DFT results

zinc blende CdO(110) surface, 14.2 Å slab / PBE / CBM depth below vacuum 5.35 eV
BiTlSeTe(11-20) surface (R3m), 8.7 Å slab / PBE / CBM depth below vacuum 3.57 eV